Computed values

Q: What does PBEsol give for ScCu2N2Cl (space group #187)?
A: The density of states within about 0.4 eV of the Fermi level is 0.776 states/eV per atom.

Q: What does PBE+D3(BJ) give for Au3Ag (space group #12)?
A: The density of states within about 0.4 eV of the Fermi level is 0.273 states/eV per atom.

Task: estimate the PBE result for a neutral N interstitial in silver (Ag) (27-atom cell) (remark: doubtful: the k-mesh, or the interpolation on it, may be too coarse).
Answer: density of states within about 0.4 eV of the Fermi level 0.326 states/eV per atom

Task: estimate the rev-vdW-DF2 result for Hf3SnSe8 (space group #164).
Answer: density of states within about 0.4 eV of the Fermi level 0.189 states/eV per atom